Calculations on Ti2TaHfO8 (Pmmm, #47) with r²SCAN yield an E_form of -3.4 eV/atom. Calculations on WTiCAl (R3m, #160) with MACE-MPA-0 (machine-learned potential) (remark: without LO-TO splitting) yield a highest phonon wavenumber at q = 0 (without LO–TO splitting) of 617 1/cm. Calculations on AlGa2As3 (I-4m2, #119) with PET-OMat-S+D3(BJ) (machine-learned potential) yield an atomic volume of 23 Å³/atom. With DFT-LDA, we obtain for SnPdNi2 (Fm-3m, #225) (keeping the Ni2CuSn lattice) a density of states within about 0.2 eV of the Fermi energy of 0.508 states/eV per atom, a mean magnitude of the group velocity on the Fermi surface of 6.472 10⁵ m/s and a max. atomic spin moment ms of 0.000 μB. Calculations on CoNiGe2 (Pmc21) (-0.75% biaxial strain in the (100) plane) with PET-OMat-S (machine-learned potential) yield an atomic volume of 13 Å³/atom. Calculations on SnZrSe3Te (P21/m) with PBE+D3(BJ) yield a mean bond length between the Sn site and its 6 nearest neighbours of 2.848 Å. With r²SCAN+rVV10, we obtain for brunogeierite (GeFe2O4) (antiferromagnetic order between adjacent (001) planes) a total magnetic moment per atom of 0.0 μB/atom. In the lab, ZnO (wurtzite, P63mc) shows a bulk modulus of 139 GPa (low-temperature limit). With DFT-LDA, we obtain for ZnO (F-43m) a bulk modulus K of 163 GPa.